formula; symmetry; system; theory; remark; result
gas-phase dissociative ionization e⁻ + Y(OEt)3 → Y(OEt)2 + OEt⁺ (rearranged) + 2 e⁻; -; -; PBE0-D3(BJ)//ωB97X-D3(BJ); not checked against measurements; thermochemical threshold at 0 K 10.85 eV
a-InGaZnO (In:Ga:Zn = 3:2:1); -; "O atom (bonded to 2 In, 1 Ga and 1 Zn; to 1 In, 1 Ga and 1 Zn without the defect; 2.73 Å from the defect) at an O vacancy (charge +2; the missing O was bonded to 1 In and 2 Ga; nearest metals Ga at 1.7 Å, In at 2.4 Å, Ga at 2.9 Å, Ga at 3.0 Å and In at 3.4 Å)"; DFT (r2SCAN); "such values missed their lab check; a learned potential made the glass; includes a lasting rearrangement of the glass; the sign means little, as η is near 1"; "¹⁷O QCC (C_Q) 4.73 MHz; quadrupole asymmetry parameter η 0.94"
gas-phase oxygen transfer Cu(hfac) + N2O → CuO(hfac) + N2; -; hfac: hexafluoroacetylacetonate; transition-state theory with Eckart tunneling on PBE0-D3(BJ)//ωB97X-D3(BJ); "the same calculation in ωB97M-V missed its lab check on rates; spin-contaminated; part of the path wasn't followed, so the barrier may be higher; needs a change of spin, so may be far slower; a far lower saddle may exist"; "log₁₀ k∞ at 100 °C (singlet PES, k∞ in cm³ molec⁻¹ s⁻¹) -25.1; log₁₀ k∞ at 200 °C (singlet PES, k∞ in cm³ molec⁻¹ s⁻¹) -22.5; log₁₀ k∞ at 300 °C (singlet PES, k∞ in cm³ molec⁻¹ s⁻¹) -20.8; log₁₀ k∞ at 400 °C (singlet PES, k∞ in cm³ molec⁻¹ s⁻¹) -19.5"
Mo substituting for Si at the (131) twin boundary in C54 TiSi2; -; 1.37 solute atoms per nm², with a the shortest axis and c the longest; DFT (r2SCAN); not checked against measurements; segregation energy at the most favorable site relative to the corresponding bulk TiSi2 site, negative if segregating -1.08 eV
amorphous Ga-Zn-O with Ga:Zn = 1:2; -; "O atom (bonded to 4 Zn; 2.92 Å from the defect) at an O vacancy holding one H (charge -1; as H on metal; the missing O was bonded to 1 Ga and 3 Zn; nearest metals Zn at 1.7 Å, Ga at 1.9 Å, Zn at 1.9 Å, Zn at 2.0 Å and Zn at 3.5 Å)"; DFT (r2SCAN); "not checked against measurements; a learned potential made the glass; it may ionize in a larger cell; metals trap two of the electrons, and in HSE06 such forms are almost never as stable as charge +1; without the cell's charged background, about 0.2 eV higher per unit of positive charge; with the core hole its sign may differ"; "initial-state O 1s core-level binding energy shift relative to the O average in the defect-free film -0.16 eV; initial-state ΔBE(O 1s) vs. the same atom without the defect -0.10 eV"
HfO2(-111) (monoclinic, clean surface); -; "surface Hf atom (bonded to 5 O, and to C of the adsorbate; 1.0 Å below the adsorbate-free surface's top heavy atom) beside reacted CF2 (split into CF (on Hf and O) and F (on Hf)), at a coverage of 0.76/nm²"; HSE06 ΔSCF on r2SCAN+rVV10 geometries; "its lab check passed, but had no case like this; its calibration, in a metal, may not carry over; other products may be lower; less sure for a transition metal in a compound"; BE(Hf 4f7/2) relative to E_vac of the surface prior to adsorption (single-line experimental calibration) 21.51 eV
α-alumina; -; calcium substituting for aluminum neighboring calcium substituting for aluminum, minimum-energy configuration at every charge state; hybrid DFT (HSE06); "the pair may not be bound; the supercell may bias an open shell's anisotropy; not checked against measurements"; "defect level E(-1/-2) − Ev, hydrostatic strain with ΔV/V₀ = -1.5% 1.880 eV; defect level E(-1/-2) − Ev, hydrostatic strain with ΔV/V₀ = +1.5% 1.812 eV; Fermi level above EV at which the stable charge state changes between -1 and -2, with -2% biaxial strain in the (001) plane 1.906 eV; Fermi level above EV at which the stable charge state changes between -1 and -2, with +2% biaxial strain in the (001) plane 1.580 eV; defect level E(-1/-2) − Ev in the most stable orientation, uniaxially stressed along [100] to -1% strain 1.871 eV; defect level E(-1/-2) − Ev in the most stable orientation, uniaxially stressed along [100] to +1% strain 1.826 eV"
clean β-Si3N4(10-10) surface; -; "C atom (in C6H17HfN3; bonded to 3 H and N; 3.3 Å above the adsorbate-free surface's top heavy atom; one of 2 alike) of reacted Hf(NMe2)4 (split into C6H17HfN3 (on N and Si), H (on N) and C2H6N (on Si)), at a coverage of 0.76/nm²"; PBEsol ΔSCF on r2SCAN+rVV10 geometries; "not checked against measurements; other products may be lower"; core-level C 1s binding-energy shift relative to C bonded to 3 H and N in gaseous Hf(NMe2)4, a mean over 8 such atoms 0.62 eV
4H-silicon carbide; P63mc; silicon on the carbon site neighboring carbon on the silicon site, 4H polytype, charge +1, Cs symmetry, atom: the defect's Si, with 1 C and 3 Si as neighbours; DFT (r2SCAN); -; "highest single-atom vibrational wavenumber with all other atoms frozen 530 1/cm; Einstein-oscillator wavenumber ν̃_E for one atom vibrating along its second-stiffest axis in an otherwise rigid lattice 466 1/cm; lowest principal Einstein frequency of the atom with the rest of the lattice held fixed 371 1/cm"
clean GaN(10-10) surface; -; recoil ejection of Ga from the surface, individual trajectory of gallium recoiling perpendicularly outward from 0.26 Å below the slab's highest atom, initial kinetic energy 10.3 eV, 3 Ga–N bonds to the surface, 0 K, 0.99 nm² cell; r2SCAN molecular dynamics; -; "restoring force on the gallium atom at t = 98.93 fs 1.21 eV/Å; restoring force on the gallium atom at t = 121.38 fs 0.88 eV/Å; restoring force on the gallium atom at t = 146.64 fs 0.44 eV/Å"
c-boron nitride; -; chromium substituting for boron, μ_tot(q = -1) = 4 μB, μ_tot(q = -2) = 5 μB; DFT (r2SCAN); this method missed its lab check; "(1-/2-) level relative to the valence band maximum 4.99 eV; (1-/2-) level's depth below the conduction band minimum 0.01 eV"
pristine (110) surface of rutile TiO2; -; ordered monolayer of the phosphonic acid C4H11O3P (R-PO(OH)2 → RPO3H* + H*, R = butyl, H* on a surface anion); rev-vdW-DF2; "not checked against measurements; sensitive to the slab's thickness; a small difference, which magnifies errors; at one density or more, not every molecule is bonded to the surface; at one density or more, protons moved, so the layer isn't quite the equation's product"; grafting energy per additional molecule between grafting densities of 3.49 and 5.23 nm⁻² (negative = favourable) -1.2 eV
single adsorbed manganese atom on (111)-oriented silver strained 1.5% in biaxial tension; -; -; r2SCAN+rVV10; this method missed its lab check on metal adatoms; adsorption energy relative to the free atom (negative = bound) -2.035 eV
amorphous Ga2O3; -; reaction Ga-O + NH3 → Ga-NH2 + H-O of one molecule with one Ga-O bond, at one 1.88 Å bond picked as typical, with the attacked Ga bonded to 4 O, and the leaving O to 3 Ga at angles of 123° and 136° to the bond; r2SCAN on r2SCAN+rVV10 geometries; "not checked against measurements; a learned potential made the glass; other bonds change too; the search is unsure in glasses with a metal"; initial-state energy (molecule next to the bond) referenced to the free gas and the bare glass 0.80 eV
heavily doped GaSb (F-43m) with 1.56% substitution of Sb by C ([C] = 2.7×10²⁰ cm⁻³); -; ordered neutral dopants, r2SCAN+rVV10 lattice parameters of the pristine host, spin-orbit coupling neglected; TASK on r2SCAN geometries; not checked against measurements; "energy of the L valley above the CBM (undoped) 0.217 eV; L-valley energy relative to the conduction band edge (doped minus undoped) 0.064 eV; EΔ − E_CBM (undoped, valley at k = 0.81 kX) 0.670 eV; doping-induced change in the Δ-valley energy (k = 0.81 ΓX) relative to the conduction band edge 0.130 eV"
gas-phase ligand-exchange reaction InF3 + Ga(CH3)3 → In(CH3)F2 + Ga(CH3)2F; -; -; collision theory for hard spheres 5 Å across; "not checked against measurements; no saddle was found, and the real rate may be far lower; one step's saddle wasn't found in DFT; the pair may be trapped as a complex"; "log10 of an upper limit on the rate constant (cm³ molecule⁻¹ s⁻¹) at 100 °C in the high-pressure limit -9.6; log10 of an upper limit on the rate constant (cm³ molecule⁻¹ s⁻¹) at 200 °C in the high-pressure limit -9.5; log10 of an upper limit on the rate constant (cm³ molecule⁻¹ s⁻¹) at 300 °C in the high-pressure limit -9.5; log10 of an upper limit on the rate constant (cm³ molecule⁻¹ s⁻¹) at 400 °C in the high-pressure limit -9.4"
diamond cubic silicon; Fd-3m; sulfur substitutional neighboring a platinum substitutional, minimum-energy configuration at every charge state; DD-r2SCAN; the spin is unsure; "P_min (q = 0), lowest principal value of the elastic dipole tensor Pij (P > 0 for expansion) -5.8 eV; intermediate eigenvalue of the elastic dipole tensor in charge state 0 (positive for lattice expansion) -5.8 eV; P1 in the 0 charge state (elastic dipole principal values ordered P1 ≥ P2 ≥ P3, positive for dilatation of the crystal) 3.2 eV"
amorphous In-Ga-Zn oxide (In:Ga:Zn = 2:3:1); -; "O atom (bonded to 3 Ga; 2.48 Å from the defect) at an O vacancy (charge 0; the missing O was bonded to 2 In and 1 Ga; nearest metals Ga at 1.5 Å, In at 2.4 Å, In at 2.5 Å, Zn at 2.9 Å and Ga at 2.9 Å)"; HSE06 on r2SCAN geometries; "such values missed their lab check; a learned potential made the glass"; ¹⁷O QCC (C_Q) 6.25 MHz
gas-to-solid reaction forming one ScSi(s) from ScBr3(g) and 5/2 SiH3Cl(g), with 3/2 SiBr2(g), 5/2 H2(g) and 5/2 HCl(g) as by-products; -; -; ωB97M-V with measured sublimation enthalpies and rev-vdW-DF2's formation energy of the solid; this method missed its lab check; ΔH_298K for the reaction 3.96 eV
process HF + Si(OH)(GeH3)3 → SiF(GeH3)3 + H2O in the aqueous phase; -; purely implicit solvation in pure water, undissociated molecules at 1 M; ωB97M-V/SMD//B3LYP-D4; "checked against only a few measurements; the continuum hydrates HF too weakly"; "ΔG at 25 °C -31.9 kJ/mol; electronic reaction energy ΔE -41.0 kJ/mol"
pristine cobalt (0001) substrate; -; "C atom (bonded to H, 2 C and Hf; one of 10 alike) of intact adsorbed HfCp2Cl2, at a coverage of 1.19/nm²"; RPBE ΔSCF on r2SCAN+rVV10 geometries; "its lab check passed, but had no case like this; the hole is probably overscreened in this small cell; a charge-transfer final state, so the main line may lie higher"; EB(C 1s) (EF = 0, calibrated to one experimental line) 285.04 eV
bare tetragonal SrTiO3(001), TiO2-ended; -; ordered monolayer of the amine C10H6F17N (R-NH2 → RNH2*, R = 1H,1H,2H,2H-perfluorodecyl), 2-molecule cell, 2.2 molecules/nm²; rev-vdW-DF2; "this kind of calculation missed its lab check; such tilts were far too large"; mean polar angle of the tail axes w.r.t. the surface normal 57 deg
zinc blende gallium arsenide; F-43m; selenium substituting for arsenic neighboring oxygen substituting for arsenic, charge +1, spin 1/2, about Cs symmetry, nucleus: Ga with 2 As at 2.46 Å and 1 Se at 2.58 Å, with the most spin; PBEsol on HSE06 geometries; "this charge is never the stable one; the isotropic part lacks core polarization"; "Fermi contact term for ⁶⁹Ga 1892 MHz; Ga-69 dipolar hyperfine constant A_dip (A∥ = A_iso + 2A_dip) 59.8 MHz"
monoclinic ZrO2; P21/c; Cl on O's site next to Sr on Zr's site, charge -2, spin 1/2, on the O site with 3 Zr at a mean 2.09 Å, about C1 symmetry, nucleus: Zr with 7 O at 2.06 to 2.30 Å, 3.09 Å from the atom with the most spin; r2SCAN on HSE06 geometries; "hardly checked against measurements for such a metal; much of the isotropic part may be the PAW potential's error; the isotropic part is numerically unsure by about 3 MHz; the orbital term is left out, and may be large; the isotropic part lacks core polarization; in a test radical the isotropic part was over 25% off the all-electron value"; isotropic hyperfine parameter a for zirconium-91 29.0 MHz